Computed values

When Cu on Al's site in InAl3P4 in P-43m (an ordered alloy) is calculated with DD-RSH-CAM, the distance from the Cu atom to its nearest neighbour, P (charge 0) is 2.34 Å, the displacement of the Cu atom from the lattice site (charge 0) is 0.09 Å, the distance from the Cu atom to its nearest neighbour, P (charge -1) is 2.40 Å, the displacement of the Cu atom from the lattice site (charge -1) is 0.01 Å, the distance from the Cu atom to its nearest neighbour, P (charge -2) is 2.37 Å and the displacement of the Cu atom from the lattice site (charge -2) is 0.01 Å.